HSE predicts that P incorporated on the O sublattice in low quartz (SiO₂) (charge 0, spin 1/2, about C1 symmetry, nucleus: O with 2 Si at 1.61 to 1.62 Å, 3.35 Å from the atom with the most spin) has a local p-channel spin population (PAW-sphere projection) of 0.007 electrons.